Simulation summary

Q: What does r2SCAN meta-GGA give for N trapped at a vacancy of Mo in Mo3Si (space group Pm-3n) (N next to 1 Si and 3 Mo) (remark: not checked against measurements)?
A: The Eb of interstitial N to the vacancy (no ZPE, Eb > 0 for attraction) is 1.76 eV and the ZPE-corrected binding energy of interstitial nitrogen to the vacancy (positive for attraction) is 1.79 eV.

Task: estimate the ωB97M-V//ωB97X-D3(BJ) result for SnCl₄ + SiHCl → Sn(SiHCl₂)Cl₃ (insertion, gas phase).
Answer: ΔH of reaction at 298 K -226.9 kJ/mol, Gibbs free energy change for the reaction at 100 °C and 1 bar -169.9 kJ/mol, Gibbs free energy change for the reaction at 200 °C and 1 bar -153.5 kJ/mol, Gibbs free energy change for the reaction at 300 °C and 1 bar -137.2 kJ/mol and Gibbs free energy change for the reaction at 400 °C and 1 bar -120.9 kJ/mol

Q: What does HSE06 hybrid DFT give for yttrium-site hafnium (Hf_Y) in cubic yttrium oxide (Y site in a shell of 6 O, mean radius 2.28 Å, charge states 0 and -1 with net moments of 1 μB and 0 μB respectively, the -1 state being metastable) (remark: a lower electronic state was found; the host also self-traps holes; such energies were too low in their lab check)?
A: The Eem for hole capture at q = -1 (vertical, if radiative) is 4.68 eV.

Task: estimate the r2SCAN with HSE06 band edges result for Sn on S's site in zinc-blende ZnS (space group F-43m) (remark: the host's gap may be too narrow).
Answer: transition level ε(2−/−) measured from the VBM 3.05 eV and transition level ε(2−/−) measured down from the CBM 0.33 eV

Task: estimate the B3LYP-D4/C-PCM result for the first TS in the Si-Ge bond-breaking reaction of OH⁻(aq) with the SiGe model cluster Si(GeH₃)(OH)₂-GeH₃ (no further explicit waters, etchant at 1 mol/L, associative path; at this point: Si-O forms and H transfer).
Answer: d(Si–Ge) for the bond to the leaving group 2.393 Å, magnitude of the imaginary vibrational frequency 188 cm^-1, r(Si–O, forming) 2.415 Å and ∠(incoming group···central atom–leaving group) 83 °

Q: What does r2SCAN+rVV10 give for freestanding 2H-WS₂ (monolayer, 2% biaxial tensile strain) with one adsorbed Ti atom (remark: not checked against measurements)?
A: The neutral formation energy referenced to hcp Ti is 2.16 eV.

Task: estimate the DD-PBE0 on r2SCAN+rVV10 geometries result for rutile TiO2 with 1 Sb for Ti and 1 N for O in 16 formula units (lowest arrangement found, stress-free, space group Fmm2) (remark: not checked against measurements).
Answer: calculated energy gap 2.73 eV

Q: What does r2SCAN+rVV10 give for the band of the antisymmetric C-H stretch of CH3 bonded to Si (6 modes per cell) at the reacting site before the step Cl* + SiMe3* → SiMe3Cl (earlier: SiMe3Cl dissociates at its bond to Cl) on clean Ir(111) (A_cell = 1.0 nm²)?
A: The mean internuclear distance r of the bonds taking part in the stretch is 1.097 Å and the longitudinal Cartesian force constant between the bonded atoms is 29.4 eV/Å².